Simulation summary

gas-phase reaction Hf(NiPr2)(OMe)3 → Hf(NHiPr)(OMe)3 + propene by transition-state theory on CCSD(T)//PBE0-D3(BJ) (remark: not checked against measurements) → log10 k∞ (s⁻¹) at 200 °C -18.1, log10 k∞ (s⁻¹) at 300 °C -12.6, log10 k∞ (s⁻¹) at 400 °C -8.8
ZnGaInO4 in #10, pair made of a tungsten substitutional on indium and antisite zinc on the gallium sublattice, cation-ordered cell, minimum-energy defect configuration for every charge state by DD-r²SCAN (remark: not checked against measurements) → relaxation volume for q = +2, EF at the VBM 8.5 Å3, ΔV_rel (q = +2, EF = EC) 15.8 Å3, rate of change of the formation energy with equibiaxial tensile strain in (001), charge +2, Fermi level at the top of the valence band 147 meV/%, formation energy strain slope, uniaxial tension ∥ [100], q = +2, EF − E_VBM = 0 -7 meV/%
CH2CHCCH_ad → CH2CHCC_ad + H_ad on PtSi (011) (Si-terminated, axes b < a < c) by r²SCAN+rVV10//rev-vdW-DF2 (remark: the same calculation in rev-vdW-DF2 missed its lab check) → activation energy (Ea) relative to the adsorbed reactant state 2.10 eV, transition-state energy relative to the gas-phase reactant -1.22 eV
a-InGaZnO (In:Ga:Zn = 3:1:1), O atom (bonded to 1 In, 1 Ga and 1 Zn; 2.17 Å from the defect) at interstitial H (charge +1; as a hydroxyl; nearest metals In at 2.6 Å, Zn at 2.7 Å, In at 2.7 Å, Ga at 2.7 Å and In at 2.8 Å) by LAK on r²SCAN geometries (remark: such values missed their lab check; a learned potential made the glass) → ¹⁷O quadrupolar coupling constant C_Q 3.15 MHz
Cl adatom on Rh(211) precovered with 7.5 O atoms per nm², in-plane cell area 1.07 nm² by rev-vdW-DF2 → Bader net charge Q_ads -0.33 e, adsorption-induced work function change 0.23 eV, wavenumber of the stiffest harmonic adsorbate mode 259 cm^-1
MoAl5 in #167, randomly distributed substitutional Mo on Al sites, Al-site fraction 8%, overall site fraction 6.2/100, no phonons, direction-averaged by r²SCAN + Kubo-Greenwood on PBEsol geometries (remark: not checked against measurements; the true value may be far higher, owing to localization) → ρ0 313 uOhm cm, concentration-normalised residual resistivity of the defects 50 μΩ cm per % of sites
interstitially incorporated Mo in amorphous Ta2O5, EF at midgap by HSE06 on r²SCAN geometries (remark: not checked against measurements; a learned potential made the glass) → energetically favoured charge state 5 e
Q³ α-cristobalite SiO2(101) surface (4.9 SiOH nm⁻²), band of the antisymmetric C-H stretch of CH3 bonded to N (the higher in wavenumber of 2 such; 3 modes per cell) at the reacting site after the step O-H* + HfCp(NMe2)3 → O-Hf(C5H5)(NMe2)2* + HNMe2, in-plane cell area of 1.6 nm² by PBEsol (remark: the product may have lower forms) → mean internuclear distance r of the bonds taking part in the stretch 1.103 Å
wurtzite AlN in P63mc, Ge on Al's site next to interstitial H, in its lowest form at each charge by HSE06 (remark: the pair may not be bound; not checked against measurements) → relaxation volume for q = -2, EF at the VBM 13.7 Å3, ΔV_rel (q = -2, EF = EC) -0.2 Å3, rate of change of the formation energy with equibiaxial tensile strain in (001), charge -2, Fermi level at the top of the valence band -341 meV/%, strain derivative of the defect formation energy for uniaxial stress along [100] (tensile strain positive), charge state -2, EF at the VBM, minimum over defect orientations -127 meV/%, formation energy change per unit tensile strain under [100] uniaxial stress, highest value over orientations, q = -2, EF at the valence band maximum -110 meV/%
a-Si3N4 slab terminated by NH2 (4.3 nm⁻²) and NH (4.3 nm⁻²), reaction Ru(tmm)(CO)3 → Ru(tmm)(CO)2* + CO (Ru(tmm)(CO)3 = tricarbonyl(trimethylenemethane)ruthenium) at a full inhibitor layer of butanoic acid (bound by nPrCOOH + NH2* → C4H7O2* + NH3; 4.3 per nm²), less one molecule per cell,, A = 1.16 nm² per cell by ωB97M-V//r²SCAN+rVV10 (remark: not checked against measurements; its edge-sharing tetrahedra may be unusually reactive; one patch of a glass that a learned potential made; the slab has a lower form) → apparent barrier (transition state vs. separated reactants) 1.36 eV, activation energy Ea referenced to the adsorbed state 2.02 eV, ΔETS, inhibited minus uninhibited surface, each at its best site 0.51 eV, ΔE, separated reactants → adsorbed products 0.53 eV, E(separated products) − E(separated reactants) 0.63 eV
gaseous GaHMe2⁺, doublet, cation of: hydridodimethylgallium by ωB97X-D3(BJ) → lowest integrated Hirshfeld spin density on a single CH3 ligand 0.07, Hirshfeld spin pop. per CH3 ligand (max) 0.73
gaseous Mo(NH2)4⁺, doublet, cation of: tetraamidomolybdenum by ωB97X-D3(BJ) → Hirshfeld charge q(Mo) 0.95 e, q_Hirshfeld per amido ligand 0.01 e, Hirshfeld atomic spin population of molybdenum 0.87, Hirshfeld spin on each NH2 group 0.03